First-principles data

crystal & space group & system & expt. & method & remark & result \\
\hline
orthorhombic Ga$_{2}$InAs$_{3}$ & #44 & - & - & DFT-LDA & - & ΔH$_{f}$ -0.3 eV per atom \\
(0 1 0) orthorhombic MoTi surface & #65 & 11.7 Å thick layer & - & DFT (PBE) & - & electron work function 4.6 eV \\
rhombohedral Nb$_{2}$LiNaO$_{6}$ & #146 & substitutional F on the O site (F$_{O}$) (4-fold site), 1/24 substitution & - & RPBE & doubtful: it includes the strain energy of another functional's geometry & energy of substitution -0.1 eV \\
tetragonal TaZrC$_{2}$ & #123 & - & - & PW91 & - & electronic density of states near the Fermi level (within about 0.4 eV) 0.264 states/eV per atom \\
trigonal Al$_{7}$BN$_{8}$ & #156 & - & - & DFT-LDA & doubtful: it includes the strain energy of another functional's geometry & ΔH$_{mix}$ relative to AlN (P63mc) and BN (P63mc) 107.1 meV/atom \\
Al$_{2}$Ti$_{5}$C$_{3}$ MAX phase & - & - & - & DFT-LDA & - & electronic density of states near the Fermi level (within about 0.4 eV) 0.369 states/eV per atom \\
(0001) rhombohedral Cu$_{3}$InO$_{2}$ surface & #166 & 6.5 Å thick layer & - & DFT (PBEsol) & - & CBM depth below vacuum 3.9 eV \\
AuCuSn8 & C222 & (010) surface, 11.8 Å film & - & PBE+rVV10L & - & electron work function 4.1 eV \\
hexagonal close-packed Ni & - & - & a = 2.5, c = 4.09 Å (α, hcp) & DFT (PBE) & - & unit-cell parameter a 2.483 Å; lattice parameter c 4.085 Å \\
SnBiSbTe4 & P2 & - & - & PW91 & doubtful: it includes the strain energy of another functional's geometry & ΔH$_{f}$ -0.1 eV per atom \\
orthorhombic CrLaSb$_{3}$ & #57 & substitutional vanadium on the Cr site, doped with 25% vanadium & - & r2SCAN meta-GGA & - & electronic density of states near the Fermi level (within about 0.4 eV) 0.440 states/eV per atom; spin polarization P close to the Fermi level 15.42 %; net spin magnetic moment per cell 9.766 μB; largest on-site spin moment 3.146 μB \\
rhombohedral Ga$_{2}$Cr$_{3}$Nb$_{3}$ & #155 & - & - & PET-OMat-S (machine-learned potential) & - & ΔH$_{f}$ 0.0 eV per atom \\